Simulation summary

| compound | space group | system | method | remark | result |
|---|---|---|---|---|---|
| CdTe | - | boron at an interstitial site, growth conditions chosen to minimise the dopant's formation energy, B chemical potential 0 eV referenced to the element | r2SCAN+rVV10 with HSE06 band edges | a lower state may be missing; not checked against measurements | formation energy with Fermi level at valence band top (charge +3) 2.13 eV; formation energy with Fermi level at valence band top (charge +2) 2.77 eV; formation energy with Fermi level at valence band top (charge +1) 2.85 eV; formation energy with Fermi level at valence band top (charge 0) 4.37 eV; formation energy with Fermi level at valence band top (charge -1) 5.91 eV; formation energy with Fermi level in mid gap 3.63 eV |
| HfZrO4 | P21 | Pd on Zr's site, an ordered alloy, with the pure elements as reservoirs | DFT-HSE06 | a hybrid suits this metal reservoir poorly; not checked against measurements | formation energy with Fermi level at valence band top (charge -3) 19.64 eV; formation energy with Fermi level at valence band top (charge -4) 24.05 eV |
| rhombohedral YOF | R-3m, No. 166 | cobalt substituting for yttrium, Δμi = 0 for all elements, relative to the elemental phases | DFT-HSE06 | a hybrid suits this metal reservoir poorly; not checked against measurements | formation energy with Fermi level at valence band top (charge -3) 21.76 eV |
| Ge4SeS3 | P-1 | Sb on Ge's site, an ordered alloy, on the 2i site with 3 S neighbours at a mean 2.44 Å, in the growth that favours it most, with chemical potentials relative to the elements of 0 eV for Sb and 0 eV for Ge | r2SCAN+rVV10 with HSE06 band edges | not checked against measurements | formation energy with Fermi level at valence band top (charge +1) -0.22 eV; formation energy with Fermi level at valence band top (charge 0) 1.25 eV; formation energy with Fermi level at valence band top (charge -1) 2.13 eV; formation energy with Fermi level in mid gap 0.59 eV |